MACE-MPA-0 (machine-learned potential) gives K<sub>2</sub>Hf<sub>2</sub>Br<sub>5</sub>Cl (Amm2, #38) a cell volume per atom of 31.4 Å3/atom.
PBEsol predicts that In<sub>2</sub>AsBi (I-42d, #122) has a cell volume per atom of 32.7 Å3/atom.
PET-OMAD-S (machine-learned potential) gives lutetium scandium aluminum nitride (Lu<sub>3</sub>Sc<sub>3</sub>Al<sub>2</sub>N) (Fmm2, #42) a cell volume per atom of 20.3 Å3/atom.
rVV10 gives CdSn2S3 (Imm2) a cell volume per atom of 25.1 Å3/atom.